First-principles data

AlGeP (P3m1) by ensemble Monte Carlo (on r²SCAN's valleys corrected by HSE06) => electron drift velocity at 100 kV/cm and 600 K 0.62 10⁷ cm/s
ordered In0.25Al0.75P (P-43m) by ensemble Monte Carlo (on r²SCAN's valleys corrected by HSE06) => electron drift velocity at 100 kV/cm and 600 K 0.69 10⁷ cm/s
Cu2AlBS4 (I-4) by ensemble Monte Carlo (on r²SCAN's valleys corrected by HSE06) => electron drift velocity at 100 kV/cm and 600 K 0.78 10⁷ cm/s
ordered Ba0.8Sr0.2O (R-3m), bands: hse06, direction: fastest, kelvin: 600, field: 100, length: 50 by ensemble Monte Carlo (on r²SCAN's valleys corrected by HSE06) => electron drift velocity at 100 kV/cm and 600 K 0.13 10⁷ cm/s, average electron energy at 100 kV/cm and 600 K 0.080 eV, mean electron velocity over the first 50 nm of travel (E = 100 kV/cm, T = 600 K) 0.13 10⁷ cm/s, electron mobility parallel to the electric field at 600 K (Monte Carlo) 13 cm²/Vs